DFT results

Ag3Cu2 (P4mm); r2SCAN+SOC; density of states within about 0.4 eV of the Fermi level: 0.272 states/eV per atom
neptunia (Fm-3m), (311) surface plane, slab thickness = 8.0 Å; PBEsol (remark: doubtful); work function: 3.2 eV
N5 Ta4 (I4/m), (100) surface plane, slab thickness = 10.2 Å; HSE06; calculated band gap: 0.0 eV
Pd1 Ta1 Zn2 (P4/mmm), point defect Pd$_{\mathrm{Ta}}^{0}$, pure-element reservoirs, 32-atom supercell; MACE-MPA-0 (machine-learned potential); formation energy: -0.4 eV
Al3 Hf1 Ir4 (P4/mmm), point defect V$_{\mathrm{Ir}}^{0}$, 32-atom supercell; r2SCAN; mean outward shift of the defect site's first shell of neighbours: -0.036 Å; largest shift of a host atom: 0.105 Å
Pd1 Sr1 Te3 Zr1 (P2$_1$/m), (010) surface plane, slab thickness = 8.2 Å; r2SCAN; electron affinity: 3.7 eV
Mg3S2Se (Immm), (100) surface, 7.4 Å film; HSE12s (remark: doubtful: it includes the strain energy of another functional's geometry); surface energy: 0.8 J/m²
In2AlTe4 (I-42m), Zn substituting for In, 1 in 8; PBEsol; density of states within about 0.4 eV of the Fermi level: 0.356 states/eV per atom